Simulation summary

crystal	space group	experiment	theory	remark	net spin moment [Bohr magnetons per atom]
HfMnZn2	I4/mmm	-	r2SCAN	-	0.00
yttrium niobium oxide YNbO3	Pnma	-	r2SCAN	-	0.00
titanium nickel boride Ti3Ni5B2	P4/mbm	-	r2SCAN	-	0.26
Cs15V(PO4)4Se4	I-4	-	r2SCAN	-	0.00
Co3NiSb4	P-3m1	-	r2SCAN	-	0.00
Lu-Ta-V-Fe compound Lu2Ta5V3Fe20	I-4m2	-	r2SCAN	-	1.15
Ta4Pt5Ge5	P212121	-	r2SCAN	-	0.00
Cd3Cr9AsS15	Pm	-	r2SCAN	-	0.96
titanium germanide Ti6Ge	C2/m	-	r2SCAN	-	0.00
SrCrCoPdP3	P21/m	-	r2SCAN	-	0.00
CuNbO3(CO2)	P4mm	-	r²SCAN+rVV10	-	0.00
manganese silicide	Cmcm	MnSi (phase not stated): saturation moment per atom 0.2 μB (helimagnet, moments aligned by field)	r2SCAN	-	0.00
Mg2CoSe3	P4/nmm	-	r²SCAN+rVV10	-	0.00
BaCo2N2	I4/mcm	-	r2SCAN	the magnetic order is undecided	0.00
VPdAu3	Cm	-	r2SCAN	-	0.00
barium silver zinc oxide BaAgZnO3	P4/nmm	-	r2SCAN	the magnetic order is undecided	0.18
molybdenum technetium bromide MoTcBr7	P-1	-	r²SCAN+rVV10	-	0.00
GeNbO4	Pna21	-	r2SCAN	-	0.00
YNi2Au3	P-3m1	-	r2SCAN	the magnetic order is undecided	0.00
Co2Pd	P-3m1	-	r2SCAN	-	1.35
LaSbTe3	Ama2	-	r²SCAN+rVV10	-	0.00
Hg3Sb2Se3	R3m	-	r²SCAN+D4	-	0.00
barium magnesium zinc phosphide Ba2Mg3ZnP4	P-3m1	-	LAK	-	0.00
yttrium ruthenium oxide Y2RuO5	I4/m	-	r2SCAN	-	0.00